Compound & Space group & Case & Method & Remark & Harmonic average of the effective mass of holes over crystal directions [m_e] \\
\hline
NaNbS2 & P-6m2 & -1% biaxial strain in the (0001) plane & LDA & - & 0.662 \\
C14H12Cl6Si2 & P-1, triclinic & under 1 GPa pressure & r²SCAN+D3(BJ) & doubtful: the cell isn't fully relaxed & 4.979 \\
CuTeAsSe & R3m, rhombohedral & - & PBEsol & doubtful: the gap is so narrow that the bands may be inverted & 0.337 \\
C18H16N4O2 & P-1 & at 6 GPa & optB86b-vdW & doubtful & 2.882 \\